## ordered Cd0.5Zn0.5Te [P-4m2], point defect Cd_Te^×, 32-atom supercell
revPBE results
remark: doubtful: the k-points may have missed a band edge, or a crossing of bands
calculated largest energy gap near the Fermi level: 0.480 eV

## silica (SiO2) [I-4], (110) slab, film 12.5 angstroms in thickness
GGA-PBEsol results
electron affinity χ: 4.47 eV
expt.: SiO2 (amorphous): electron affinity 0.9 eV (298 K)

## Zr3TiO8 [I-42m], neutral H interstitial, 24-atom cell, from the pure elements
GGA-PBEsol results
ΔE_f: 1.87 eV

## PtTe [R-3m], point defect N_i^×, Te-rich case, periodic cell with 28 atoms
GGA-PBEsol results
ΔE_f: 2.90 eV

## ordered Hf0.5Zr0.25Ti0.25O2 [I-4]
GGA-PBEsol results
direction-averaged optical dielectric constant: 5.575
directionally averaged long-wavelength refractive index: 2.361
extraordinary minus ordinary refractive index: -0.140

## ordered Hf0.5Zr0.5N [P-6m2], (11-20) slab, film 9.4 angstroms in thickness
optB88-vdW results
density of electronic states g(E) within roughly 0.2 eV on either side of the Fermi level: 0.503 states/eV per atom

## Ge2CO2 [I-4m2]
PBE+D3 results
remark: doubtful: differences from other cells or methods may come from unequal k-meshes, smearings or other settings
hole effective mass m_h* harmonically averaged over directions: 0.697 m0

## ordered Ga0.2Al0.8P [Imm2], point defect Ga_i^×, relative to the pure elements, supercell of 30 atoms
PET-OMat-S+D3(BJ) (machine-learned potential) results
ΔE_f: 3.00 eV

## rhombohedral trinickel disulfide, (10-11) slab, film 8.1 angstroms in thickness
GGA-PBE results
E_vac − E_F: 4.65 eV

## ordered Mg0.5Zn0.5O [P-4m2]
WC results
C44: 65.38 GPa
Poisson's ratio (Voigt–Reuss–Hill average): 0.373
polycrystalline longitudinal elastic wave velocity v_l: 6.545 km/s
polycrystalline shear wave velocity: 2.949 km/s
elastic-constant Debye temperature T_D: 432.6 K

## D022 NbPd3 [I4/mmm], (100) surface, 7.8 Å film
GGA-PBE results
remark: doubtful: it includes the strain energy of another functional's geometry
specific surface energy: 2.01 J m⁻²

## umangite (Cu3Se2), (100) slab, film 12.5 angstroms in thickness
GGA-PBEsol results
mean nearest-neighbor separation: 2.352 angstrom
film thickness (nucleus to nucleus): 12.26 angstrom
separation of the closest pair of atoms: 2.293 angstrom